{"formula": "GaAs:Bi (F-43m, N_Bi = 3.4×10²⁰ cm⁻³, 1.56% of As sites)", "case": "periodic array of neutral dopants, at the undoped r2SCAN lattice, no spin-orbit coupling", "xc": "TASK on r2SCAN geometries", "remark": "the same calculation in HSE06 missed its lab check", "calculated shift in bandgap energy from the undoped to the doped crystal (host-like band edges) [eV]": -0.051}
{"formula": "CH3OH adsorbed on Ir(211) precovered with 1.6 hfac per nm²", "case": "1.82 nm² cell, hfac: hexafluoroacetylacetonate", "xc": "r2SCAN+rVV10//rev-vdW-DF2", "remark": "the same calculation in rev-vdW-DF2 missed its lab check on clean surfaces; the clean surface's cell may differ in width", "shift in adsorption energy vs. the clean surface (positive if weaker) [eV]": -0.44}
{"formula": "wurtzite ZnO with Li on 16.7% of the cation sites and Y on 16.7% of the cation sites", "case": "stress-free, one quasi-random Zn32Li8Y8O48 cell", "xc": "hybrid DFT (HSE06)", "remark": "the same calculation in r2SCAN+rVV10 missed its lab check", "electronic dielectric constant in the basal plane": 3.55, "optical dielectric constant along the c-axis": 3.58}
{"formula": "amorphous In-Ga-Zn-O (In:Ga:Zn = 2:1:1)", "case": "O atom (of a hydroxyl; neighbours In at 2.13 Å (which has 5 O), In at 2.27 Å (6 O); H at 0.969 Å; 0.97 Å from the defect) at interstitial H (charge -1; as a hydroxyl; nearest metals In at 2.6 Å, In at 2.7 Å, Zn at 2.8 Å, Ga at 2.8 Å and Zn at 3.2 Å)", "xc": "LAK on r2SCAN geometries", "remark": "such values missed their lab check; a learned potential made the glass; it may ionize in a larger cell; metals trap two of the electrons, and in HSE06 such forms are almost never as stable as charge +1; the sign means little, as η is near 1", "nuclear quadrupole coupling constant C_Q of ¹⁷O [MHz]": 6.95, "quadrupolar asymmetry parameter ηQ": 0.94}
{"formula": "am-InGaZnO₄", "case": "Zn atom (bonded to 4 O; 3.64 Å from the defect) at an O vacancy holding one H (charge -1; as H on metal; the missing O was bonded to 2 Ga and 1 Zn; nearest metals Zn at 1.6 Å, Ga at 1.8 Å, Ga at 1.9 Å, Zn at 3.2 Å and In at 3.3 Å)", "xc": "LAK on r2SCAN geometries", "remark": "such values missed their lab check; a learned potential made the glass; it may ionize in a larger cell; metals trap two of the electrons, and in HSE06 such forms are almost never as stable as charge +1; the sign means little, as η is near 1", "zinc-67 quadrupolar coupling C_Q [MHz]": 17.2}
{"formula": "monoclinic Bi₂Ir", "sg": "P2₁/c, #14", "case": "r2SCAN structure, axes b < a < c", "xc": "r2SCAN + Boltzmann transport with a constant relaxation time", "remark": "this method missed its lab check on Hall coefficients for a constant mean free path; without dispersion, so weakly bound layers or chains may lie too far apart; so anisotropic that a polycrystal's value can lie far from the mean", "ordinary ⟨RH⟩ (295 K, B → 0, orientation average) [×10⁻¹⁰ m³/C]": 16.9}
{"formula": "GeAsSe", "sg": "Pnna", "case": "B on Se's site", "xc": "G₀W₀@r2SCAN + r2SCAN+rVV10 relaxation energies", "remark": "not converged with the cell's size; not checked against measurements", "transition level ε(+1/0) measured from the VBM [eV]": 0.57}
{"formula": "Si(100)-(2×1), with one Cl on each dimer atom", "case": "etch step Cl2(g) → Cl (held as an anion, near the surface but with no covalent bond to it) + Cl (on the site's own Si and its neighbour Si), with the surface's Si-Si parted (the first reaction of Cl2 near the Si-Si back bond of (*Si)2(*SiCl)SiCl), 1.18 nm² cell", "xc": "r2SCAN+rVV10", "zero-point energy contribution to the activation energy from the adsorbed state [eV]": -0.01, "zero-point vibrational energy correction to the TS energy, with separated reactants as the zero of energy [eV]": 0.00, "ZPE correction to E_ads before reaction [eV]": 0.01, "zero-point energy correction to the reaction energy, from separated reactants to product [eV]": 0.03}
{"formula": "amorphous In-Ga-Zn-O (In:Ga:Zn = 3:1:2)", "case": "O atom (neighbours Zn at 1.89 Å (which has 4 O), In at 2.06 Å (5 O), In at 2.14 Å (5 O), In at 2.52 Å (6 O); 3.4 Å from the defect) at an O vacancy (charge 0; the missing O was bonded to 2 In, 1 Ga and 1 Zn; nearest metals In at 1.5 Å, In at 1.7 Å, Ga at 2.3 Å, Zn at 2.9 Å and Ga at 3.4 Å), 1 eV broadening, energy scale calibrated to ZnO's measured peak", "xc": "LAK with a full core hole on r2SCAN geometries", "remark": "such values missed their lab check; a learned potential made the glass; includes a lasting rearrangement of the glass", "O K-edge absorption onset at a cross section of 0.25 Mb [eV]": 531.40, "center of mass of the O K-edge XAS spectrum between 528 and 548 eV [eV]": 538.60, "O K-edge XANES peak energy (peak 1 of 4) [eV]": 533.7, "position of the 2nd of 4 oxygen K-edge absorption peaks [eV]": 537.6, "energy position of peak 3 of 4 in the O K-edge absorption spectrum [eV]": 540.6, "oxygen K-edge absorption peak energy (4th of 4 peaks) [eV]": 547.2}
{"formula": "TaP", "sg": "I41md", "case": "free-standing 0.77 nm diameter [110] nanowire, 14 atoms per repeat, as Ta7P7, 300 K, current along the wire", "xc": "PBEsol + non-self-consistent spin-orbit coupling on rescaled r2SCAN geometries", "remark": "not checked against measurements; partly reconstructed from the ideal cut", "ballistic conductance [G₀]": 2.39, "ballistic conductance per unit area [×10¹⁵ S/m²]": 0.400, "conductance per unit cross section relative to bulk in the ballistic limit": 10.5, "ratio of electrical conductivity to that of the bulk for a common constant relaxation time": 7.72}
{"formula": "SiMe3(OH) adsorbed on α-cristobalite SiO2(101) with 2.4 OSiMe3 and 2.4 OH per nm²", "case": "coverage 0.61 per nm², intact", "xc": "HSE06-D3//r2SCAN+rVV10", "remark": "not checked against measurements; distant slab atoms move, so it may depend on the cell's size; one of several forms of this termination", "binding energy to the surface (negative if bound) [eV]": -0.71}
{"formula": "Ru(0001), with a quarter layer of O in hcp hollows (2×2)", "case": "C atom (bonded to 2 H, C and S) of intact adsorbed HexSH, coverage 0.99 per nm²", "xc": "r2SCAN on r2SCAN+rVV10 geometries", "initial-state Bader charge of C (no core hole) [e]": -0.10, "Bader atomic charge q(C) in the core-hole final state, hole charge counted [e]": -1.08, "adsorbate Bader electron gain in the core-hole state (overstates charge transfer)": 0.56}
{"formula": "amorphous In-Ga-Zn-O (In:Ga:Zn = 5:1:3)", "case": "In atom (bonded to 6 O; 3.91 Å from the defect) at an O vacancy (charge 0; the missing O was bonded to 2 In and 1 Zn; nearest metals In at 1.4 Å, In at 2.1 Å, Zn at 2.2 Å, In at 3.2 Å and Zn at 3.3 Å)", "xc": "DFT (r2SCAN)", "remark": "not checked against measurements; a learned potential made the glass; with the core hole its sign may differ", "ΔEB(In 1s, initial state) with respect to the pristine-film In average [eV]": -0.10, "change in the atom's initial-state In 1s binding energy on introducing the defect [eV]": 0.07}
{"formula": "gaseous 1,2,4,5-C6H2F4", "case": "name: 1,2,4,5-tetrafluorobenzene", "xc": "B2GP-PLYP-D3(BJ)//ωB97X-D3(BJ)", "remark": "not checked against measurements; the ion is at best metastable", "vertical photodetachment energy of the anion [eV]": 0.24}
{"formula": "C15 Al₂Sc", "case": "r2SCAN structure", "xc": "hybrid DFT (HSE06)", "ballistic conductance per unit area across the (001) plane [×10¹⁵ S/m²]": 0.519, "ballistic conductance per unit area across the (110) plane [×10¹⁵ S/m²]": 0.537, "ballistic conductance per unit area across the (111) plane [×10¹⁵ S/m²]": 0.536}
{"formula": "baddeleyite-type HfO₂", "case": "pair made of an Al substitutional on Hf and a N substitutional on O, charge -1, spin 1/2, on the O site with 3 Hf at a mean 2.08 Å, about C1 symmetry, nucleus: O with 3 Hf at 2.04 to 2.14 Å, 2.81 Å from the atom with the most spin", "xc": "DD-PBE0 on HSE06 geometries", "remark": "this charge is never the stable one", "Fermi contact hyperfine coupling a_iso of ¹⁷O [MHz]": -11.1, "¹⁷O anisotropic hfi parameter (A∥ − a)/2 [MHz]": -5.04, "nuclear quadrupole coupling constant of ¹⁷O [MHz]": 0.88, "Voronoi atomic spin population ρ [electrons]": 0.030}
{"formula": "zinc-blende Si₀.₅Ge₀.₅", "case": "Hg substitutional on Si, an ordered alloy, in its lowest form at each charge", "xc": "DD-r2SCAN", "remark": "the spin is unsure; not checked against measurements", "transition level ε(0/-1) measured from the VBM [eV]": 0.34, "shift per unit pressure of the (0/-1) defect level measured from the valence band edge, ET − EV [meV/GPa]": -1, "pressure coefficient of the (0/-1) transition level relative to the conduction band, as depth below the CBM [meV/GPa]": -16}
{"formula": "a parallel bilayer of H-MoTe2 sliding from AbA BcB to AbA CaC stacking", "case": "under a vertical pressure of 0.5 GPa, sites lettered from the bottom, anions in capitals", "xc": "r2SCAN+rVV10", "remark": "not checked against measurements", "2D elastic stiffness c11 (single layer) [N/m]": 90.9, "2D elastic stiffness c12 (single layer) [N/m]": 20.8}
{"formula": "cleavage of the Si–O bond in the Sn silicate model cluster Si(OH)₃-OSn(OH)₃ by aqueous HF in the presence of H₃O⁺", "case": "3 further explicit waters, etchant at 1 mol/L, its parts already together, associative path", "xc": "ωB97M-V/C-PCM//B3LYP-D4", "remark": "this method missed its lab check; the metal has fewer neighbors than in many solids, so may react far more easily than its film; the metal may hold too few waters; forms with a further bridge, which can be much lower, were left out", "Δ‡G at 25 °C (greatest increase from the reactants or any preceding local minimum) [kJ mol⁻¹]": 53.2, "log₁₀(k_TST/s⁻¹) per bond (25 °C, [preassociated etchant] = 1 M)": 3.5}
{"formula": "cubic Nb", "sg": "Im-3m, #229", "case": "free-standing (100) nanofilm (thickness 1.16 nm), 7 atomic layers, 300 K, current along [011]", "xc": "PBEsol on rescaled r2SCAN geometries", "remark": "not checked against measurements", "G_ball/W (ΔEF = -0.2 eV) [G₀/nm]": 17.8, "G_ball/W (ΔEF = -0.1 eV) [G₀/nm]": 18.7, "G_ball/W (ΔEF = +0.1 eV) [G₀/nm]": 14.8, "G_ball/W (ΔEF = +0.2 eV) [G₀/nm]": 14.9}
{"formula": "regular Si-O bond near the interface of HfO2/SiO2 on Si0.75Ge0.25(001) strained to Si", "case": "0.5 Å into the amorphous SiO2 from interface 1, the upper (001) face of Si0.75Ge0.25 against SiO2, total charge 0, reaction: Si-O + H2O → Si-OH + H-O", "xc": "DFT (r2SCAN)", "remark": "one path at one site in one model; the end differs between HSE06 and r2SCAN; not checked against measurements", "final-state energy on the reaction path, measured from the unreacted neutral site and isolated H₂O [eV]": 0.38}
{"formula": "InAs:Se (F-43m, N_Se = 5.6×10²⁰ cm⁻³, 3.12% of As sites)", "case": "periodic array of neutral dopants, at the undoped r2SCAN+rVV10 lattice, no spin-orbit coupling", "xc": "TASK on r2SCAN geometries", "remark": "the same calculation in HSE06 missed its lab check", "calculated shift in bandgap energy from the undoped to the doped crystal (host-like band edges) [eV]": -0.014}
{"formula": "interstitial H atom in the vicinity of the a-ZrO₂/a-Al₂O₃ interface", "case": "0.6 Å into the amorphous Al2O3 from interface 1, bonded to 1 O at charge +1, bonded to 2 Zr at charge -1", "xc": "hybrid DFT (HSE06)", "remark": "one site in one model", "net magnetic moment (spin only) in charge state 0 [Bohr magnetons]": 1, "IAO-based partial atomic charge on H at total charge 0 [e]": 0.04, "maximum Hirshfeld spin moment on a single atom (H), charge state 0 [Bohr magnetons]": 0.39}
{"formula": "InP", "case": "Au substitutional on In, net spin 2 μB at charge 0 and 1 μB at charge -1", "xc": "DFT (r2SCAN)", "remark": "the spin is unsure; such values missed their lab check", "Franck–Condon relaxation energy in charge state 0 after a vertical transition from charge state -1 [eV]": 0.11, "SHR in charge state 0, from the geometry of charge state -1": 8.6, "effective phonon frequency ħΩ for charge state 0 in the 0/-1 configuration coordinate diagram [meV]": 10, "Franck–Condon relaxation energy in charge state -1 after a vertical transition from charge state 0 [eV]": 0.11, "SHR in charge state -1, from the geometry of charge state 0": 8.9, "effective phonon frequency ħΩ for charge state -1 in the 0/-1 configuration coordinate diagram [meV]": 10}
{"formula": "gaseous Pt(CO)3", "case": "name: tricarbonylplatinum", "xc": "binary-encounter-Bethe (BEB) theory on Hartree-Fock orbitals with an ωB97M-V threshold", "remark": "not checked against measurements; Hartree-Fock's electronic state may differ from DFT's", "peak value of the total electron ionisation cross-section Q_ion [Å²]": 13.4, "electron energy at the ionization cross section maximum [eV]": 90}
{"formula": "AlN:Sc (16.7 cat%), layered hexagonal structure with the layers fixed flat", "case": "clamped to the wurtzite phase's (0001) plane at -1% biaxial strain, one quasi-random Al40Sc8N48 cell", "xc": "DFT (LDA)", "remark": "not checked against measurements", "cell length a [Å]": 3.131, "c [Å]": 4.428}
{"formula": "rutile GeO2", "sg": "P42/mnm", "case": "Al on Ge's site, charge 0, spin 1/2, about Cs symmetry, nucleus: Al with 6 O at 1.83 to 1.97 Å, part of the defect, 1.97 Å from the atom with the most spin", "xc": "hybrid DFT (HSE06)", "²⁷Al CQ [MHz]": -4.06, "electric field gradient asymmetry parameter": 0.07, "Voronoi atomic spin population ρ [electrons]": -0.007, "net s-electron spin within the atom's projector augmented-wave sphere [electrons]": -0.002, "site-projected net spin of p character (PAW sphere) [electrons]": -0.004, "d-projected spin magnetization within the atom's PAW sphere [electrons]": -0.002}
{"formula": "m-O₂Zr", "case": "Cl substitutional on O, charge 0, spin 1/2, on the O site with 3 Zr at a mean 2.09 Å, about C1 symmetry, nucleus: Zr with 6 O at 2.10 to 2.27 Å and 1 Cl at 2.44 Å, with the most spin", "xc": "PBEsol on HSE06 geometries", "remark": "hardly checked against measurements for such a metal; the orbital term is left out, and may be large; the isotropic part lacks core polarization", "Zr-91 spin-dipolar hyperfine constant A_dip (A∥ = A_iso + 2A_dip) [MHz]": -8.76}
{"formula": "β-ZrF₄(100) with one added ZrF₄ unit", "case": "ligand transfer F* + Hacac → acac* + HF, which hands acac to the added Zr atom (originally bonded to 6 F), 1.54 nm² cell", "xc": "RPBE//r2SCAN+rVV10", "remark": "not checked against measurements; a surface atom is also pulled from its site", "energy of reaction between the separated reactants and the separated products [eV]": -0.35, "energy of the adsorbed products relative to the separated reactants, before desorption [eV]": -0.39, "product desorption energy [eV]": 0.04}
{"formula": "amorphous Si₃N₄, surface groups: 4.3 NH₂/nm² + 4.3 NH/nm²", "case": "tricarbonyl(trimethylenemethane)ruthenium adsorbed on a full inhibitor layer of butanal (bound by butanal → C4H8O*; 0.9 per nm²), 1.16 nm² cell, gas at 10 Pa", "xc": "transition-state theory on rev-vdW-DF2//r2SCAN+rVV10", "remark": "not checked against measurements; one patch of a glass that a learned potential made; the slab has a lower form; with estimated vibrations", "log10 θeq of the intact molecule at 250 °C, neglecting reactions": -8.4}
{"formula": "a (001) superlattice of rutile TiO2 and SnO2", "case": "3 and 3 cation planes in turn, stress-free, space group Amm2, the ideal rutile cell's axes a ≤ b", "xc": "PBEsol on r2SCAN+rVV10 geometries", "remark": "this method missed its lab check", "optical dielectric constant ε_opt (E ∥ a)": 5.58, "optical dielectric constant along the b axis": 5.58, "c-axis electronic dielectric constant": 6.21}
{"formula": "gas-phase reaction SiH2(NMe3) → SiH2 + NMe3", "xc": "PBE0-D3(BJ)", "remark": "not checked against measurements", "bond dissociation enthalpy (BDE) at 298 K [kJ mol⁻¹]": 147.3, "reaction entropy at 298 K and 1 bar [J/(mol K)]": 154}